Simulation summary

Sc7As4Te3 (R-3m), (01-12) surface
functional: PBEsol
surface energy: 0.92 J/m²

Mn₃Ta₂O₈ (manganese tantalum oxide) (I4₁/a, no. 88), (121) slab
functional: r²SCAN
surface energy: 0.97 J/m²

Dy₉S₈F₁₁(021) slab (C2/m, no. 12)
functional: r2SCAN+rVV10
surface energy: 1.02 J/m²

CoMn₃N₄ (cobalt manganese nitride) (C2/m, no. 12), (100) slab
functional: r²SCAN
surface energy: 2.20 J/m²

ZnBe₃₁O₃₂ (zinc beryllium oxide) (P3m1, no. 156), (101̄0) slab
functional: r²SCAN
surface energy: 1.45 J/m²

PtBe2 (I4/mmm), (211) surface
functional: r²SCAN
surface energy: 1.55 J/m²

half-Heusler SnPtZr(110) slab
functional: r²SCAN
surface energy: 1.92 J/m²

Sr₂C₃ (strontium carbide) (I4̄3d, no. 220), (110) slab
functional: PBEsol
surface energy: 0.72 J/m²

Lu₃YC₃ (lutetium yttrium carbide) (R3c, no. 161), (213̄1) slab
functional: r²SCAN
remark: may be polar
surface energy: 1.65 J/m²

MnFeSi₂ (manganese iron silicide) (P2₁, no. 4), (101) slab
functional: r²SCAN
surface energy: 1.95 J/m²

Pa-Sn compound PaSn₄ (I4/m, no. 87), (101) slab
functional: r²SCAN
surface energy: 0.66 J/m²

Al₆Tl₄K₄Si₆O₂₄ClF(211) slab (P23, no. 195)
functional: r²SCAN
remark: may be polar
surface energy: 1.20 J/m²

TlAgZn2As2Se6 (I222), (100) surface
functional: r²SCAN
surface energy: 0.40 J/m²

GeAs(0001) slab (R3m, no. 160)
functional: r²SCAN
surface energy: 0.04 J/m²

Ir₂Ba₂LiKO₉(101̄0) slab (P6₃/mmc, no. 194)
functional: r²SCAN
remark: may be polar
surface energy: 0.89 J/m²

Sr₂PbNbO₆ (strontium lead niobium oxide) (P2₁/c, no. 14), (101) slab
functional: r²SCAN
remark: perhaps lowered by a distortion
surface energy: 0.39 J/m²

GeSe(100) slab (Cmc2₁, no. 36)
functional: r2SCAN+rVV10
surface energy: 0.25 J/m²

Ba-Ir compound Ba₃Ir (Cmcm, no. 63), (011) slab
functional: r2SCAN+rVV10
surface energy: 0.34 J/m²

Zr2Si3 (Pmmn), (112) surface
functional: r²SCAN
surface energy: 1.62 J/m²

FeCrO₃ (iron chromium oxide) (R32, no. 155), (011̄2) slab
functional: r2SCAN+U
surface energy: 1.45 J/m²

GaSi₄As(101̄0) slab (P6₃mc, no. 186)
functional: r2SCAN+rVV10
surface energy: 1.46 J/m²

Fe₂Mn₂AsSe₂(001) slab (P4/nmm, no. 129)
functional: r²SCAN
surface energy: 0.31 J/m²

ThAlGa₃BaN₆(010) slab (P1, no. 1)
functional: r²SCAN
surface energy: 1.24 J/m²

delafossite CuAlO2 (R-3m), (01-12) surface
functional: r²SCAN
surface energy: 1.09 J/m²

Cs2TiTe3 (Cmcm), (112) surface
functional: r2SCAN+rVV10
surface energy: 0.31 J/m²

TlInSe₂ (thallium indium selenide) (R3̄m, no. 166), (101̄4) slab
functional: r²SCAN
surface energy: 0.22 J/m²

Ni-Cu-Al compound NiCuAl₄ (P4/mmm, no. 123), (210) slab, spin-unpolarized
functional: r²SCAN
surface energy: 1.58 J/m²

spinel Y₂CaS₄(100) slab
functional: r²SCAN
remark: may be polar
surface energy: 0.80 J/m²

Sc₂OS(101̄2) slab (P6₃/mmc, no. 194)
functional: r2SCAN+rVV10
surface energy: 1.39 J/m²

TaWSi₄ (tantalum tungsten silicide) (P4/mmm, no. 123), (102) slab
functional: r2SCAN+rVV10
surface energy: 2.62 J/m²

Ta₅W₄B₂ (tantalum tungsten boride) (Pmmn, no. 59), (112) slab
functional: r²SCAN
surface energy: 3.30 J/m²

biphenyl (C₁₂H₁₀), (201̄) slab
functional: r2SCAN+rVV10
surface energy: 0.13 J/m²